At the rev-vdW-DF2 level, tetragonal ZnCo3 (P4/mmm, no. 123) shows a lowest ω_opt(Γ) (< 0 if imaginary) of 137.8 cm-1.

At the HSEsol level, Ag2TlPO4 (I-42m) (on the lattice of Na2TlPO4) shows a calculated minimum direct band gap of 3.321 eV.

At the HSE06 level, Au2SnIn (Fm-3m) (remark: doubtful: it includes the strain energy of another functional's geometry) shows an enthalpy of formation of 0.01 eV per atom.

At the GGA-PBEsol level, ZrVAs2 (P63mc) (remark: not the ground state) shows a bulk modulus K of 124 GPa.

At the GGA-PBEsol level, rhombohedral IrLa2Ca (R3m, no. 160) (at 6 GPa) shows an atomic volume of 29.7 Å³ per atom.

According to LDA, orthorhombic Au3NbTa (Cmcm, no. 63) (remark: doubtful: it includes the strain energy of another functional's geometry) has an enthalpy of formation of -0.12 eV per atom.

According to r²SCAN, rhombohedral Ag3SF (R3, no. 146) has a lowest ω_opt(Γ) (< 0 if imaginary) of 52.17 cm-1.

According to rVV10, monoclinic Sn3ZrTeSe7 (Pm, no. 6) has a mass density of 5.573 g/cm^3, an avg. NN distance r_NN of 2.752 Å, an a of 6.143 Å, a b-axis lattice constant of 7.887 Å, a lattice constant c of 6.938 Å and an angle between the a and c axes of the conventional cell of 91.72 °.

At the r2SCAN+D3(BJ)-ATM level, tetragonal SnTiO4 (I-4m2, no. 119) shows an atomic volume of 12.5 Å³ per atom.

At the HSE03 level, tetragonal CrRb2F5 (P4/mmm, no. 123) (+4.5% biaxial strain in the (001) plane, other dimensions held) shows a magnetic moment per atom of 0.00 μB/atom.

At the HSE06 level, rhombohedral Zn2CdBe2S5 (R3m, no. 160) (+1% biaxial strain in the (11-20) plane) shows a lattice constant c of 46.96 Å, a mass density of 3.712 g/cm^3, an avg. NN distance r_NN of 2.226 Å, a minimum first-shell coordination distance d_min of Be of 2.082 Å, a longest Be bond length in the first coordination shell of 2.272 Å and an ε_⊥ (normal to the (11-20) plane) of -0.749 %.

At the r²SCAN level, LaCoSi (I41md) shows an atomic volume of 20.1 Å³ per atom.